First-principles data

With HSE06, we obtain for a C atom (bonded to 3 C at 1.57 to 1.58 Å; 0.5 Å from the defect's centre; 3.4 Å into the 4H-SiC from the interface at the C face (000-1) of 4H-SiC) at a Si vacancy (charge +1; spin moment 1 μB; 3.8 Å into the 4H-SiC from the interface at the C face (000-1) of 4H-SiC) in a stack of SiO₂/4H-SiC (polar faces) (remark: one small model of the interface; atoms move off their sites) an IAO partial charge on C in the ground state of -0.05 e.